Computed values

PET-OMat-S (machine-learned potential) predicts that tetragonal yttrium disilicide (remark: without LO-TO splitting) has a top zone-centre optical mode of 392 cm^-1. DFT (PBEsol) predicts that tetragonal scheelite lutetium orthoniobate (remark: without LO-TO splitting) has a top zone-centre optical mode of 782 cm^-1. rVV10 gives trigonal ordered Ti₀.₅Zr₀.₅SSe (#164) (remark: without LO-TO splitting) a top zone-centre optical mode of 311 cm^-1. rev-vdW-DF2 predicts that tetragonal CSe₂ (carbon diselenide) (#136) (at 2 gigapascals) (remark: without LO-TO splitting) has a top zone-centre optical mode of 1216 cm^-1. PET-MAD-S 1.6 (machine-learned potential) gives AuHg2GaS4 (I-42m) (remark: without LO-TO splitting) a top zone-centre optical mode of 322 cm^-1. SevenNet-l3i5 (machine-learned potential) gives rhombohedral ordered Sn₀.₁₈₇₅Ge₀.₇₅Si₀.₀₆₂₅ (#160) (remark: without LO-TO splitting) a top zone-centre optical mode of 341 cm^-1. HSE06 hybrid DFT predicts that trigonal Ba₂NiCu₃Si₂ (#156) (remark: without LO-TO splitting) has a top zone-centre optical mode of 307 cm^-1. rev-vdW-DF2 predicts that 1T-HfSe2 (P-3m1) (remark: without LO-TO splitting) has a top zone-centre optical mode of 215 cm^-1. DFT (PBEsol) gives tetragonal ordered Sr₀.₈Ca₀.₂S (#139) (remark: without LO-TO splitting) a top zone-centre optical mode of 288 cm^-1. SevenNet-l3i5 (machine-learned potential) gives trigonal FeNi₂Co₉N₃ (#164) (remark: without LO-TO splitting) a top zone-centre optical mode of 518 cm^-1. Stillinger-Weber (force field) gives a 2D sheet of WS₂ (tungsten(IV) sulfide) (remark: without LO-TO splitting) a top zone-centre optical mode of 486 cm^-1. r2SCAN meta-GGA predicts that Lu2CN2O2 (P-3m1) (remark: without LO-TO splitting) has a top zone-centre optical mode of 2171 cm^-1. SevenNet-0 (machine-learned potential) predicts that orthorhombic Ta₂Ru₃IrCo₂ (#25) (remark: without LO-TO splitting) has a top zone-centre optical mode of 190 cm^-1. DFT (PBEsol) predicts that orthorhombic La₃Pd₄Ga₄ (#71) (remark: without LO-TO splitting) has a top zone-centre optical mode of 215 cm^-1. MACE-MPA-0 (machine-learned potential) predicts that cubic CsLaTa₂O₆ (#225) (remark: without LO-TO splitting) has a top zone-centre optical mode of 694 cm^-1. rev-vdW-DF2 predicts that trigonal RhSeBr (#156) (remark: without LO-TO splitting) has a top zone-centre optical mode of 278 cm^-1. GFN1-xTB (tight binding) gives tetragonal ordered NiGe₀.₂₅Si₀.₇₅ (#99) (remark: without LO-TO splitting) a top zone-centre optical mode of 303 cm^-1. PET-OMat-S (machine-learned potential) gives PdAuSi4 (P4/mmm) (remark: without LO-TO splitting) a top zone-centre optical mode of 324 cm^-1. SevenNet-l3i5 (machine-learned potential) predicts that cubic PdPt₃Ge₈ (#221) (remark: without LO-TO splitting) has a top zone-centre optical mode of 183 cm^-1. DFT (PBEsol) predicts that tetragonal MnRu₅Ga₄ (#123) (remark: without LO-TO splitting) has a top zone-centre optical mode of 288 cm^-1. HSE06+D3(BJ) predicts that orthorhombic C₄H₆I₂N₂Zn (#63) (at 2 gigapascals) (remark: without LO-TO splitting) has a top zone-centre optical mode of 3222 cm^-1. rVV10 gives trigonal C₆H₁₆ClN (#159) (at 0.5 gigapascals) (remark: without LO-TO splitting) a top zone-centre optical mode of 3049 cm^-1. DFT (PBEsol) gives monoclinic AuCu₂Sn₄ (#12) (remark: without LO-TO splitting) a top zone-centre optical mode of 160 cm^-1. SevenNet-0 (machine-learned potential) gives RbPrTe2 (R-3m) (remark: without LO-TO splitting) a top zone-centre optical mode of 115 cm^-1. PET-OMAD-S (machine-learned potential) gives tetragonal Sn₃Zn₃Se₅Te (#99) (remark: without LO-TO splitting) a top zone-centre optical mode of 203 cm^-1. SevenNet-l3i5 (machine-learned potential) predicts that Rb2CsRuF6 (Fm-3m) (remark: without LO-TO splitting) has a top zone-centre optical mode of 519 cm^-1. PET-OMAD-S+D3(BJ) (machine-learned potential) gives Hf3Si3N8 (C2) (remark: without LO-TO splitting) a top zone-centre optical mode of 949 cm^-1. DFT (PBEsol) gives monoclinic MnFePd₃Ni₃ (#12) (remark: without LO-TO splitting) a top zone-centre optical mode of 290 cm^-1. EAM (force field) predicts that PtCoAl (P-62m) (remark: without LO-TO splitting) has a top zone-centre optical mode of 423 cm^-1. rVV10 gives triclinic MnC₁₈N₅H₁₆O₄ (#2) (+1.5% axial strain in the [001] direction) (remark: doubtful: the cell isn't fully relaxed; without LO-TO splitting) a top zone-centre optical mode of 3121 cm^-1. DFT (PBEsol) gives orthorhombic Pt₅Al₃ (#65) (remark: without LO-TO splitting) a top zone-centre optical mode of 370 cm^-1. MACE-MPA-0+D3(BJ) (machine-learned potential) gives tetragonal Sr₃HfZrO₇ (#107) (remark: without LO-TO splitting) a top zone-centre optical mode of 743 cm^-1.